Calculated properties

compound; system; method; remark; initial-state O 1s core-level binding energy shift relative to the O average in the defect-free film [eV]; O 1s binding energy shift in the initial-state approximation, relative to the same atom without the defect [eV]
amorphous In-Ga-Zn oxide (In:Ga:Zn = 3:2:1); "O atom (bonded to 2 Ga and 1 Zn; 2.54 Å from the defect) at interstitial H (charge -1; as H on metal; nearest metals Ga at 1.7 Å, Ga at 1.9 Å, Ga at 2.8 Å, Ga at 2.9 Å and In at 3.3 Å)"; r2SCAN meta-GGA; "not checked against measurements; a learned potential made the glass; usually not the lowest form at this charge; without the cell's charged background, about 0.2 eV higher per unit of positive charge; with the core hole its sign may differ"; 0.11; -0.18
gallium zinc oxide (amorphous, 2 Ga per 1 Zn); "O atom (bonded to 2 Ga and 1 Zn; to 3 Ga without the defect; 3.63 Å from the defect) at interstitial H (charge -1; as a hydroxyl; nearest metals Ga at 2.4 Å, Zn at 2.5 Å, Ga at 2.7 Å, Zn at 2.8 Å and Ga at 2.9 Å)"; r2SCAN meta-GGA; "not checked against measurements; a learned potential made the glass; metals trap two of the electrons; includes a lasting rearrangement of the glass; without the cell's charged background, about 0.2 eV higher per unit of positive charge; with the core hole its sign may differ"; -0.29; -0.53
indium gallium oxide (amorphous, 1 In per 2 Ga); "O atom (bonded to 1 In and 2 Ga; 2.84 Å from the defect) at interstitial H (charge +1; as a hydroxyl; nearest metals Ga at 2.3 Å, In at 2.4 Å, In at 2.6 Å, Ga at 2.7 Å and In at 2.9 Å)"; r2SCAN meta-GGA; "not checked against measurements; a learned potential made the glass; without the cell's charged background, about 0.2 eV higher per unit of positive charge; with the core hole its sign may differ"; -0.45; 0.12
amorphous In-Ga-Zn-O (In:Ga:Zn = 4:1:1); "O atom (neighbours In at 2.03 Å (which has 5 O), In at 2.11 Å (5 O), In at 2.19 Å (4 O); 2.59 Å from the defect) at an O vacancy (charge +2; the missing O was bonded to 3 In; nearest metals In at 2.3 Å, In at 2.5 Å, In at 2.8 Å, In at 3.0 Å and In at 3.1 Å)"; r2SCAN meta-GGA; "not checked against measurements; a learned potential made the glass; without the cell's charged background, about 0.2 eV higher per unit of positive charge; with the core hole its sign may differ"; -0.22; 0.59
indium zinc oxide (amorphous, 1 In per 5 Zn); "O atom (bonded to 4 Zn; 3.08 Å from the defect) at interstitial H (charge -1; as a hydroxyl; nearest metals Zn at 2.0 Å, Zn at 2.3 Å, Zn at 2.5 Å, Zn at 2.5 Å and Zn at 2.8 Å)"; r2SCAN meta-GGA; "not checked against measurements; a learned potential made the glass; it may ionize in a larger cell; metals trap two of the electrons, and in HSE06 such forms are almost never as stable as charge +1; without the cell's charged background, about 0.2 eV higher per unit of positive charge; with the core hole its sign may differ"; 0.04; 0.03
InGaZnO4 in the amorphous state; "O atom (bonded to 1 In, 1 Ga and 1 Zn; 2.58 Å from the defect) at an O vacancy holding one H (charge -1; as H on metal; the missing O was bonded to 3 In and 1 Zn; nearest metals In at 2.1 Å, In at 2.1 Å, In at 2.4 Å, Zn at 2.4 Å and Zn at 3.0 Å)"; r2SCAN meta-GGA; "not checked against measurements; a learned potential made the glass; it may ionize in a larger cell; metals trap two of the electrons, and in HSE06 such forms are almost never as stable as charge +1; without the cell's charged background, about 0.2 eV higher per unit of positive charge; with the core hole its sign may differ"; -0.21; -0.26
indium gallium oxide (amorphous, 1 In per 5 Ga); "O atom (bonded to 4 Ga; 3.28 Å from the defect) at interstitial H (charge -1; as H on metal; nearest metals Ga at 1.9 Å, In at 1.9 Å, Ga at 3.0 Å, Ga at 3.2 Å and Ga at 3.5 Å)"; r2SCAN meta-GGA; "not checked against measurements; a learned potential made the glass; usually not the lowest form at this charge; without the cell's charged background, about 0.2 eV higher per unit of positive charge; with the core hole its sign may differ"; -0.12; 0.10
amorphous In-Ga-Zn-O (In:Ga:Zn = 1:1:2); "O atom (bonded to 1 In and 2 Zn; 3.25 Å from the defect) at an O vacancy (charge 0; the missing O was bonded to 1 In, 1 Ga and 2 Zn; nearest metals Zn at 1.8 Å, In at 1.9 Å, Zn at 1.9 Å, Ga at 2.5 Å and Zn at 3.4 Å)"; r2SCAN meta-GGA; "not checked against measurements; a learned potential made the glass; with the core hole its sign may differ"; -0.68; 0.07
amorphous In-Ga-Zn-O (In:Ga:Zn = 2:1:2); "O atom (bonded to 2 In, 1 Ga and 1 Zn; 3.63 Å from the defect) at interstitial H (charge -1; as a hydroxyl; nearest metals Zn at 2.4 Å, In at 2.5 Å, Zn at 2.6 Å, Zn at 3.0 Å and In at 3.0 Å)"; r2SCAN meta-GGA; "not checked against measurements; a learned potential made the glass; it may ionize in a larger cell; metals trap two of the electrons, and in HSE06 such forms are almost never as stable as charge +1; includes a lasting rearrangement of the glass; without the cell's charged background, about 0.2 eV higher per unit of positive charge; with the core hole its sign may differ"; -0.59; 0.05
indium zinc oxide (amorphous, 1 In per 1 Zn); "O atom (bonded to 2 In and 2 Zn; to 2 In and 1 Zn without the defect; 2.71 Å from the defect) at interstitial H (charge -1; as H on metal; nearest metals In at 1.9 Å, Zn at 2.0 Å, In at 2.2 Å, In at 3.0 Å and In at 3.4 Å)"; r2SCAN meta-GGA; "not checked against measurements; a learned potential made the glass; usually not the lowest form at this charge; includes a lasting rearrangement of the glass; without the cell's charged background, about 0.2 eV higher per unit of positive charge; with the core hole its sign may differ"; -0.25; 0.10
amorphous In-Zn oxide (In:Zn = 1:2); "O atom (bonded to 1 In and 2 Zn; 3.77 Å from the defect) at interstitial H (charge +1; as a hydroxyl; nearest metals Zn at 2.4 Å, Zn at 2.5 Å, In at 2.7 Å, In at 2.7 Å and Zn at 3.0 Å)"; r2SCAN meta-GGA; "not checked against measurements; a learned potential made the glass; without the cell's charged background, about 0.2 eV higher per unit of positive charge; with the core hole its sign may differ"; -0.58; 0.00
amorphous Ga-Zn oxide (Ga:Zn = 5:1); "O atom (bonded to 3 Ga; 2.83 Å from the defect) at interstitial H (charge +1; as a hydroxyl; nearest metals Ga at 2.4 Å, Ga at 2.4 Å, Ga at 2.8 Å, Zn at 2.9 Å and Ga at 3.0 Å)"; r2SCAN meta-GGA; "not checked against measurements; a learned potential made the glass; without the cell's charged background, about 0.2 eV higher per unit of positive charge; with the core hole its sign may differ"; 0.44; 0.07